Formula	Symmetry	Functional	Theoretical band gap [eV]
MgI2O8	P2	HSE06	3.1